First-principles data

## orthorhombic Li$_2$MgPdO$_3$ (space group Pmmn), temperature: 300
Boltzmann equation in PBEsol results
average lattice thermal conductivity at 300 K from the Boltzmann transport equation (PBEsol): 12.71 W/(m K)
smallest principal value of the PBEsol BTE lattice thermal conductivity tensor at 300 K: 5.14 W/(m K)
lattice thermal conductivity anisotropy κ$_{max}$/κ$_{min}$ at 300 K (PBEsol, BTE): 4.84
mean relative phonon linewidth at 300 K (BTE, PBEsol): 1.9 %
fraction of lattice thermal conductivity due to wave-like tunneling at 300 K from the Boltzmann transport equation with PBEsol: 3 %

## BaSrBe4N4 (space group P4/m), temperature: 300
Boltzmann equation in PBEsol results
average lattice thermal conductivity at 300 K from the Boltzmann transport equation (PBEsol): 7.28 W/(m K)

## PbFCl-type lanthanum fluoroselenide (space group P4/nmm), temperature: 300
Boltzmann equation in PBEsol results
average lattice thermal conductivity at 300 K from the Boltzmann transport equation (PBEsol): 4.10 W/(m K)

## tetragonal scandium orthotantalate (space group I$\bar{4}$m2), temperature: 300
Boltzmann equation in PBEsol results
average lattice thermal conductivity at 300 K from the Boltzmann transport equation (PBEsol): 11.57 W/(m K)

## rhombohedral Na$_3$LuO$_2$F$_2$ (space group R$\bar{3}$m), temperature: 300
Boltzmann equation in PBEsol results
average lattice thermal conductivity at 300 K from the Boltzmann transport equation (PBEsol): 6.50 W/(m K)

## ZrO2 (space group P42/nmc), temperature: 300
Boltzmann equation in PBEsol results
average lattice thermal conductivity at 300 K from the Boltzmann transport equation (PBEsol): 5.48 W/(m K)
experiment: thermal conductivity = 2.5 W/(m K) (tetragonal, ceramic, 293 K, Y2O3-stabilised (Y-TZP))

## hexagonal Sr$_2$UN$_3$Br (space group P$\bar{6}$m2), temperature: 300
Boltzmann equation in PBEsol results
average lattice thermal conductivity at 300 K from the Boltzmann transport equation (PBEsol): 4.57 W/(m K)
smallest principal value of the PBEsol BTE lattice thermal conductivity tensor at 300 K: 1.81 W/(m K)
lattice thermal conductivity anisotropy κ$_{max}$/κ$_{min}$ at 300 K (PBEsol, BTE): 3.28
mean relative phonon linewidth at 300 K (BTE, PBEsol): 1.8 %
fraction of lattice thermal conductivity due to wave-like tunneling at 300 K from the Boltzmann transport equation with PBEsol: 2 %

## YAB (YAl3(BO3)4) (space group R32), temperature: 300
Boltzmann equation in PBEsol results
average lattice thermal conductivity at 300 K from the Boltzmann transport equation (PBEsol): 9.00 W/(m K)
smallest principal value of the PBEsol BTE lattice thermal conductivity tensor at 300 K: 8.57 W/(m K)
lattice thermal conductivity anisotropy κ$_{max}$/κ$_{min}$ at 300 K (PBEsol, BTE): 1.15
mean relative phonon linewidth at 300 K (BTE, PBEsol): 1.1 %
fraction of lattice thermal conductivity due to wave-like tunneling at 300 K from the Boltzmann transport equation with PBEsol: 7 %
experiment: thermal conductivity = 11.591 W/(m K) (single crystal, along c)

## tetragonal ordered Ba$_{0.5}$Sr$_{0.5}$B$_2$C$_2$ (space group I422), temperature: 300
Boltzmann equation in PBEsol results
average lattice thermal conductivity at 300 K from the Boltzmann transport equation (PBEsol): 17.98 W/(m K)

## orthorhombic BaPt$_2$O$_4$ (space group Pnma), temperature: 300
Boltzmann equation in PBEsol results
average lattice thermal conductivity at 300 K from the Boltzmann transport equation (PBEsol): 9.76 W/(m K)
smallest principal value of the PBEsol BTE lattice thermal conductivity tensor at 300 K: 3.27 W/(m K)
lattice thermal conductivity anisotropy κ$_{max}$/κ$_{min}$ at 300 K (PBEsol, BTE): 5.77
mean relative phonon linewidth at 300 K (BTE, PBEsol): 0.8 %
fraction of lattice thermal conductivity due to wave-like tunneling at 300 K from the Boltzmann transport equation with PBEsol: 3 %

## tetragonal Li$_2$AuVS$_4$ (space group P$\bar{4}$2m), temperature: 300
Boltzmann equation in PBEsol results
average lattice thermal conductivity at 300 K from the Boltzmann transport equation (PBEsol): 2.29 W/(m K)

## Th2N2ClF (space group P4/nmm), temperature: 300
Boltzmann equation in PBEsol results
average lattice thermal conductivity at 300 K from the Boltzmann transport equation (PBEsol): 5.71 W/(m K)

## hexagonal Sm$_2$OSeF$_2$ (space group P6$_3$/m), temperature: 300
Boltzmann equation in PBEsol results
average lattice thermal conductivity at 300 K from the Boltzmann transport equation (PBEsol): 3.32 W/(m K)
smallest principal value of the PBEsol BTE lattice thermal conductivity tensor at 300 K: 1.99 W/(m K)
lattice thermal conductivity anisotropy κ$_{max}$/κ$_{min}$ at 300 K (PBEsol, BTE): 3.01
mean relative phonon linewidth at 300 K (BTE, PBEsol): 1.7 %
fraction of lattice thermal conductivity due to wave-like tunneling at 300 K from the Boltzmann transport equation with PBEsol: 10 %

## rhombohedral cerium tantalum nitride (space group R3c)
Boltzmann equation in PBEsol results
average lattice thermal conductivity at 300 K from the Boltzmann transport equation (PBEsol): 5.70 W/(m K)
PBEsol lattice thermal conductivity at 300 K for a grain size of 20 nm: 2.60 W/(m K)

## BaLu2F8 (space group C2/m)
Boltzmann equation in PBEsol results
average lattice thermal conductivity at 300 K from the Boltzmann transport equation (PBEsol): 2.67 W/(m K)

## BaY2F8 (space group C2/m), temperature: 300
Boltzmann equation in PBEsol results
average lattice thermal conductivity at 300 K from the Boltzmann transport equation (PBEsol): 2.34 W/(m K)
experiment: thermal conductivity = 3.5 W/(m K) (monoclinic, 300 K)

## tetragonal thorium nitride chloride (space group P4/nmm), temperature: 300
Boltzmann equation in PBEsol results
average lattice thermal conductivity at 300 K from the Boltzmann transport equation (PBEsol): 7.85 W/(m K)

## tetragonal Ga$_2$B$_4$P$_5$O$_{20}$(PO$_4$) (space group P$\bar{4}$), temperature: 300
Boltzmann equation in PBEsol results
average lattice thermal conductivity at 300 K from the Boltzmann transport equation (PBEsol): 7.28 W/(m K)
smallest principal value of the PBEsol BTE lattice thermal conductivity tensor at 300 K: 2.93 W/(m K)
lattice thermal conductivity anisotropy κ$_{max}$/κ$_{min}$ at 300 K (PBEsol, BTE): 3.22
mean relative phonon linewidth at 300 K (BTE, PBEsol): 1.4 %
fraction of lattice thermal conductivity due to wave-like tunneling at 300 K from the Boltzmann transport equation with PBEsol: 8 %

## Zn2VN3 (space group Cmc21), temperature: 300
Boltzmann equation in PBEsol results
average lattice thermal conductivity at 300 K from the Boltzmann transport equation (PBEsol): 25.91 W/(m K)

## monoclinic CsCuTeO$_3$ (space group P2$_1$/m), temperature: 300
Boltzmann equation in PBEsol results
average lattice thermal conductivity at 300 K from the Boltzmann transport equation (PBEsol): 0.56 W/(m K)

## CuRhO2 (space group P63/mmc), temperature: 300
Boltzmann equation in PBEsol results
average lattice thermal conductivity at 300 K from the Boltzmann transport equation (PBEsol): 69.56 W/(m K)
smallest principal value of the PBEsol BTE lattice thermal conductivity tensor at 300 K: 69.48 W/(m K)
lattice thermal conductivity anisotropy κ$_{max}$/κ$_{min}$ at 300 K (PBEsol, BTE): 1.00
mean relative phonon linewidth at 300 K (BTE, PBEsol): 0.4 %
fraction of lattice thermal conductivity due to wave-like tunneling at 300 K from the Boltzmann transport equation with PBEsol: 0.0 %

## Tl4Al3Ge3O12Cl (space group P-43n), temperature: 300
Boltzmann equation in PBEsol results
average lattice thermal conductivity at 300 K from the Boltzmann transport equation (PBEsol): 0.87 W/(m K)
smallest principal value of the PBEsol BTE lattice thermal conductivity tensor at 300 K: 0.87 W/(m K)
lattice thermal conductivity anisotropy κ$_{max}$/κ$_{min}$ at 300 K (PBEsol, BTE): 1.00
mean relative phonon linewidth at 300 K (BTE, PBEsol): 5.7 %
fraction of lattice thermal conductivity due to wave-like tunneling at 300 K from the Boltzmann transport equation with PBEsol: 46 %

## orthorhombic caesium triborate (space group P2$_1$2$_1$2$_1$), temperature: 300
Boltzmann equation in PBEsol results
average lattice thermal conductivity at 300 K from the Boltzmann transport equation (PBEsol): 1.14 W/(m K)
smallest principal value of the PBEsol BTE lattice thermal conductivity tensor at 300 K: 0.79 W/(m K)
lattice thermal conductivity anisotropy κ$_{max}$/κ$_{min}$ at 300 K (PBEsol, BTE): 1.91
mean relative phonon linewidth at 300 K (BTE, PBEsol): 4.3 %
fraction of lattice thermal conductivity due to wave-like tunneling at 300 K from the Boltzmann transport equation with PBEsol: 31 %

## KBeB3N4 (space group Pmma), temperature: 300
Boltzmann equation in PBEsol results
average lattice thermal conductivity at 300 K from the Boltzmann transport equation (PBEsol): 21.23 W/(m K)
smallest principal value of the PBEsol BTE lattice thermal conductivity tensor at 300 K: 2.10 W/(m K)
lattice thermal conductivity anisotropy κ$_{max}$/κ$_{min}$ at 300 K (PBEsol, BTE): 14.9
mean relative phonon linewidth at 300 K (BTE, PBEsol): 3.9 %
fraction of lattice thermal conductivity due to wave-like tunneling at 300 K from the Boltzmann transport equation with PBEsol: 1 %

## cubic cadmium(II) selenide (space group F$\bar{4}$3m), temperature: 300, grain: 50
Boltzmann equation in PBEsol results
average lattice thermal conductivity at 300 K from the Boltzmann transport equation (PBEsol): 8.17 W/(m K)
smallest principal value of the PBEsol BTE lattice thermal conductivity tensor at 300 K: 8.17 W/(m K)
lattice thermal conductivity anisotropy κ$_{max}$/κ$_{min}$ at 300 K (PBEsol, BTE): 1.00
mean relative phonon linewidth at 300 K (BTE, PBEsol): 2.7 %
fraction of lattice thermal conductivity due to wave-like tunneling at 300 K from the Boltzmann transport equation with PBEsol: 2 %
κ$_l$,avg (300 K, grain size 50 nm, BTE/PBEsol): 2.60 W/(m K)
experiment: CdSe (P63mc): thermal conductivity = 0.063 W/(cm K) (300 K)

## BeO (space group F-43m), temperature: 300
Boltzmann equation in PBEsol results
average lattice thermal conductivity at 300 K from the Boltzmann transport equation (PBEsol): 426.17 W/(m K)
smallest principal value of the PBEsol BTE lattice thermal conductivity tensor at 300 K: 426.17 W/(m K)
lattice thermal conductivity anisotropy κ$_{max}$/κ$_{min}$ at 300 K (PBEsol, BTE): 1.00
mean relative phonon linewidth at 300 K (BTE, PBEsol): 0.2 %
fraction of lattice thermal conductivity due to wave-like tunneling at 300 K from the Boltzmann transport equation with PBEsol: 0.0 %
experiment: BeO (P63mc): thermal conductivity = 210 W/(m K) (300 K)

## orthorhombic BaCuScS$_3$ (space group Cmcm)
Boltzmann equation in PBEsol results
average lattice thermal conductivity at 300 K from the Boltzmann transport equation (PBEsol): 3.37 W/(m K)

## SrTh2N2F4 (space group I4/mmm), temperature: 300
Boltzmann equation in PBEsol results
average lattice thermal conductivity at 300 K from the Boltzmann transport equation (PBEsol): 6.08 W/(m K)

## tetragonal La$_2$CeO$_4$Se (space group P4/mmm), temperature: 300
Boltzmann equation in PBEsol results
average lattice thermal conductivity at 300 K from the Boltzmann transport equation (PBEsol): 7.01 W/(m K)